Crystal; Space group; Functional; Result
SrCaMnGaO5; C2; r²SCAN+U; "average Bader volume of Sr 15.8 Å³; average Bader volume of Ca 11.7 Å³; average Bader volume of Mn 7.9 Å³; average Bader volume of Ga 9.4 Å³; average Bader volume of O 14.1 Å³"
RhAl4Ge; I41/amd; r2SCAN meta-GGA; "magnitude of the Ge quadrupole coupling constant 4.03 MHz; highest zero-field quadrupole resonance frequency of the Ge nuclei 0.671 MHz"
NiNpMoO6; P-31c; r²SCAN+U; "in-plane (ab) electron effective mass 4.1 m_e; me*[001] 2.4 m_e"
CaMn3O5; P21/m; r²SCAN+U; "occupation n_3d per Mn atom 5.0; band center ε_3d − E_VBM of occupied Mn states -4.17 eV; occupation n_2p per O atom 5.2; band center ε_2p − E_VBM of occupied O states -4.28 eV"